| compound | system | functional | remark | result |
|---|---|---|---|---|
| O-substituted SiGe (F-43m, Si-site dopant fraction 6.25%, dopant concentration 1.5×10²¹ cm⁻³) | ordered alloy, periodic array of neutral dopants, at the undoped r2SCAN lattice, site symmetry mm2, no spin-orbit coupling | TASK on r2SCAN geometries | not checked against measurements; the host is distorted throughout the cell; another form is close in energy, and other methods may prefer it | shift on doping of the fourth-lowest level into which the valence band edge splits 0.866 eV; spectral weight of the fourth-lowest level into which the valence band edge splits 15 % |
| BAs (F-43m) with O on 6.25% of the As sites (2.3×10²¹ cm⁻³) | periodic array of neutral dopants, at the undoped r2SCAN lattice, site symmetry mm2, no spin-orbit coupling | DFT (r2SCAN) | not checked against measurements; the valence band edge is ill-defined | shift on doping of the fourth-lowest level into which the valence band edge splits (majority spin) 0.988 eV; spectral weight of the fourth-lowest level into which the valence band edge splits (majority spin) 16 % |